K<sub>3</sub>Np<sub>2</sub>PuS<sub>6</sub> [C2/m]
functional: HSE
computed VBM–CBM gap: 1.35 eV

PtRhSb<sub>6</sub> [C2/m]
functional: r2SCAN+rVV10
computed VBM–CBM gap: 0.00 eV

Bi<sub>3</sub>InTe<sub>6</sub> [R3m]
functional: HSE
computed VBM–CBM gap: 0.49 eV

C10H12F6NO2P [P-1]
functional: r2SCAN+rVV10
computed VBM–CBM gap: 2.26 eV

GePt<sub>4</sub>Si [P4/mmm]
functional: r²SCAN
computed VBM–CBM gap: 0.00 eV

Sm3FeO6 [Cmc21]
functional: HSE
remark: 4f levels left out
computed VBM–CBM gap: 4.30 eV

BiBrMnSe<sub>2</sub> [C2/m]
functional: HSE
computed VBM–CBM gap: 1.98 eV

Cs2CaYbSb2 [P-4m2]
functional: HSE
computed VBM–CBM gap: 1.98 eV